| crystal | space group | case | method | remark | result |
|---|---|---|---|---|---|
| amorphous In-Ga-Zn oxide (In:Ga:Zn = 4:1:1) | - | O atom (bonded to 1 In, 1 Ga and 1 Zn; 2.67 Å from the defect) at interstitial H (charge +1; as a hydroxyl; nearest metals In at 2.5 Å, Zn at 2.5 Å, In at 2.6 Å, In at 2.8 Å and In at 3.0 Å) | LAK on r2SCAN geometries | such values missed their lab check; a learned potential made the glass | ¹⁷O C_Q 4.33 MHz |
| IM3 in the aqueous-phase reaction of OH⁻ with the Si-Ge bond of SiF3-Ge(GeH3)3 (SiGe cluster model) | - | 3 further explicit waters, etchant at 1 mol/L, associative path; at this point: with the bond broken and a new group on the center | ωB97M-V/SMD//B3LYP-D4 | - | charge of the central Si in Knizia's intrinsic atomic orbital scheme 2.03 e; leaving-germanium IAO charge -0.45 e |
| W substituting for Si at the coincidence interface of C54 TiSi2(001) with Si-terminated 3C-SiC(111) | - | one solute atom per 0.59 nm², matched at 3:7 surface cells, rotated by 10.7°, SiC strained by 1.6% and 1%, with a the shortest axis and c the longest | r2SCAN | not checked against measurements; an idealized interface, with no sites tried inside the SiC; includes a transfer of charge that parted faces wouldn't have | bulk-to-surface segregation energy (substitutional in TiSi2 to the SiC fracture face, negative when the surface is preferred) 0.89 eV |
| ordered Mg0.25Zn0.75Se | P-43m, cubic | Ir substituting for Zn, ordered alloy | DD-RSH-CAM | spin-orbit coupling matters here, and is left out; less sure for a partly filled d or f shell | (2+/+) charge transition level above the VBM 0.43 eV; (2+/+) charge transition level below the CBM 2.95 eV; (+/0) charge transition level above the VBM 0.95 eV; (+/0) charge transition level below the CBM 2.42 eV; (0/-) charge transition level above the VBM 2.80 eV; (0/-) charge transition level below the CBM 0.58 eV |
| magnesium oxide (MgO) | Fm-3m, cubic | Hf substituting for Mg, total magnetic moment 0 μB for q = +2 and 1 μB for q = +1 | r2SCAN + one-dimensional multiphonon theory with HSE06 coupling | from an extrapolated curve; other routes probably dominate; such values missed their lab check badly, and real capture can be far faster | direct multiphonon-emission cross section for conduction-band electron capture at 300 K, q = +2 5.2e-17 cm² |
| iridium interstitial in amorphous SiBCN with 8% hydrogen | - | charge state -1, E_F at midgap, averaged over the lowest-energy site of each cell | r2SCAN+rVV10 on r2SCAN geometries | not checked against measurements; the glass is a bond-switching model; the guest binds to a flaw of the glass in some cells; the glass settled further in some cells | solution energy relative to bulk Ir -0.14 eV; solution energy with a gas-phase Ir atom as reference -7.72 eV |
| Ru(acac)(CO)2 adsorbed on Al/Ru-terminated RuAl(110) | - | acac: acetylacetonate | RPBE//rev-vdW-DF2 | the same calculation in rev-vdW-DF2 missed its lab check | ΔE_form (ref. Ru(s), CH4(g), H2O(g), H2(g)) 9.34 eV |
| HfSi2 | Cmcm | free-standing 0.82 nm diameter [100] nanowire, 12 atoms per repeat, as Hf4Si8 | r2SCAN | - | fractional coordination loss 1 − ⟨Z⟩/Z_bulk of the ideal cut (neighbors within 3.23 Å) 31 %; fraction of atoms with CN < CN_bulk in the ideal bulk-truncated structure 83 % |
| TiCpCl3 adsorbed on Al-terminated Al3Ti(110) precovered with 5.0 C2H5 per nm² | - | 1.4 nm² cell | optB88-vdW//rev-vdW-DF2 | the same calculation in rev-vdW-DF2 missed its lab check on clean surfaces | adsorption energy, with more negative values meaning stronger binding -0.65 eV |
| interfacial oxygen interstitial in coincidence-matched C54-TiSi2(001)/TiN(111) with the TiN slab terminated by N | - | 1 solute atom/1.38 nm², supercell matching 7:19 surface cells, rotation θ = 4.2°, ε(TiN) = -3.1%, -3.6%, with a < b < c | PBEsol | the same calculation in r2SCAN missed its lab check; an idealized interface, with no sites tried inside the TiN; may depend strongly on the coverage; the fracture surfaces are metastable; the conductor would break within itself first | Rice-Wang ΔW_sep per solute, solute retained on the cleaved TiN surface (< 0 embrittling) 3.47 eV |
| dissociation of adsorbed HCl into Cl* and H* on Ru(0001) at a Cl precoverage of 6.9 nm⁻² | - | periodic surface cell of 1.02 square nanometres | r2SCAN+rVV10//rev-vdW-DF2 | the same calculation in rev-vdW-DF2 missed its lab check on clean surfaces' barriers; an adsorbed state may be short-lived; the saddle is mainly another motion than the bond's breaking | activation energy (E_a) relative to the adsorbed reactant state 0.17 eV |
| α-cristobalite SiO2(101) with 4.9 single silanols per nm² | - | reaction O-SnMe(NMe2)2* + O3 → O-Sn(NMe2)2(OOOMe)* (oxidant's insertion; following O-H* + SnMe(NMe2)3 → O-SnMe(NMe2)2* + HNMe2; the grafted Sn is bonded to one O of the surface), 1.63 nm² cell | r2SCAN+rVV10 | a structure isn't fully relaxed; its electronic state is in doubt; the surface has already gained unpaired spins | ZPE shift of the forward reaction barrier, from the adsorbed state -0.06 eV |